1. monoclinic Sc4SnAsTe2 (P2/m): r²SCAN mean distance from the Sn site to its 6 nearest neighbours 2.846 Å
2. ZrSn2S3Se3 (Cm): r²SCAN+D3(BJ) mean distance from the Sn site to its 6 nearest neighbours 2.633 Å
3. monoclinic HfSnS2Se2 (P2/m): r²SCAN+D3(BJ) mean distance from the Sn site to its 6 nearest neighbours 2.658 Å
4. monoclinic Mg2Sn3O8 (C2/m): r²SCAN mean distance from the Sn site to its 6 nearest neighbours 2.076 Å
5. TaSn3S4Te4 (Pm): r²SCAN+D3(BJ) mean distance from the Sn site to its 6 nearest neighbours 3.018 Å
6. monoclinic HfZrSn2Se2Te6 (Pm): rev-vdW-DF2 mean distance from the Sn site to its 6 nearest neighbours 2.935 Å
7. MgSnSe2 (C2/m): r²SCAN mean distance from the Sn site to its 6 nearest neighbours 2.973 Å
8. monoclinic In2SnBr2I4 (C2/m): HSE mean distance from the Sn site to its 6 nearest neighbours 2.783 Å
9. SnWSe4 (P2/m): r²SCAN+rVV10 mean distance from the Sn site to its 6 nearest neighbours 2.757 Å
10. monoclinic BaCuSnF6 (C2): r²SCAN mean distance from the Sn site to its 6 nearest neighbours 2.416 Å
11. monoclinic MgSn2I6 (C2/m): r²SCAN+rVV10 mean distance from the Sn site to its 6 nearest neighbours 3.176 Å
12. monoclinic SnSeS (P2/m): r²SCAN mean distance from the Sn site to its 6 nearest neighbours 2.882 Å